DFT results

Compound & Symmetry & System & Theory & Remark & Formation energy per atom [eV atom⁻¹] \\
\hline
InCsBr$_3$ & No. 225 & - & PET-OMat-S (machine-learned potential) & - & -1.4 \\
AuSr$_2$ & No. 58 & - & r²SCAN+SOC & - & -0.6 \\
Hf2RuRh & Fm-3m & - & BEEF-vdW & doubtful: it includes the strain energy of another functional's geometry & -0.8 \\
Ga$_5$InTe$_3$Se$_3$ & No. 8 & 2D sheet, 1L & r²SCAN+D3(BJ) & - & -0.5 \\
InAg$_2$Mg & No. 225 & - & MS-B86bl & doubtful: it includes the strain energy of another functional's geometry & -0.2 \\
Ga3Al2P5 & C2 & - & PET-OMat-S (machine-learned potential) & - & -0.5 \\
PbCdS$_2$ & No. 12 & - & hybrid DFT (HSE06) & - & -0.6 \\
YGeS & P4/nmm & - & DFT-LDA & doubtful: it includes the strain energy of another functional's geometry & -1.6 \\
Mo$_3$VB$_4$ & No. 6 & - & DFT-LDA & doubtful: it includes the strain energy of another functional's geometry & -0.6 \\
ZnFeTi$_4$ & No. 123 & - & hybrid DFT (HSE06) & doubtful: it includes the strain energy of another functional's geometry & -0.1 \\
ZrBi & P213 & - & PET-OMAD-S (machine-learned potential) & - & -0.5 \\
Al$_4$Pt$_5$PdCa$_2$ & No. 65 & - & DFT-LDA & - & -1.0 \\
Sb$_6$S$_3$Se$_2$Te$_4$ & No. 8 & - & PET-OMAD-S+D3(BJ) (machine-learned potential) & - & -0.2 \\
Ga$_3$V$_5$ & No. 119 & - & N12 & doubtful: it includes the strain energy of another functional's geometry & -0.3 \\
TaNb2Mo5C8 & Pm & - & r²SCAN+SOC & doubtful: it includes the strain energy of another functional's geometry & -0.2 \\
Y$_3$GeTe$_2$ & No. 12 & - & DFT (PBEsol) & - & -1.4 \\
SnGeSi$_7$C$_3$ & No. 8 & - & r²SCAN-L & doubtful: it includes the strain energy of another functional's geometry & 0.4 \\
Sr2Sb2O7 & Cmcm & - & DFT (PBEsol) & - & -2.1 \\
InGaSe3 & P21/m & - & DFT-LDA & doubtful: it includes the strain energy of another functional's geometry & -0.4 \\
TaZr$_4$Hf$_3$N$_8$ & No. 156 & - & mBEEF & doubtful: it includes the strain energy of another functional's geometry & -1.7 \\
Sr$_6$Te$_5$Se & No. 12 & - & BLYP & doubtful: it includes the strain energy of another functional's geometry & -1.9 \\
TaTlF$_6$ & No. 166 & - & hybrid DFT (HSE06) & doubtful: it includes the strain energy of another functional's geometry & -3.1 \\
PtCaBa & No. 129 & - & hybrid DFT (HSE06) & doubtful: it includes the strain energy of another functional's geometry & -0.7 \\
In$_4$AuPdSr$_2$ & No. 38 & - & DFT (PBEsol) & - & -0.6 \\
PdHf$_2$P$_2$ & No. 194 & - & DFT (PBEsol) & - & -1.1 \\
Pt$_2$HfSe$_3$Te$_3$ & No. 8 & - & rVV10 & - & -0.6 \\
AlGaCu$_2$Pd$_2$Zr$_2$ & No. 115 & - & hybrid DFT (HSE06) & - & -0.7 \\
KGeF$_3$ & No. 11 & - & DFT (r2SCAN) & - & -2.6 \\
CdRb$_4$P$_2$ & No. 166 & - & PBEsol+D3(BJ) & - & -0.3 \\
MgSc2Zn & P4mm & - & DFT-LDA & doubtful: it includes the strain energy of another functional's geometry & -0.1 \\
Ag$_6$AuCu$_3$ & No. 5 & - & GAM & doubtful: it includes the strain energy of another functional's geometry & 0.1 \\
CdZnSiF$_8$ & No. 8 & - & DFT (r2SCAN) & - & -2.9 \\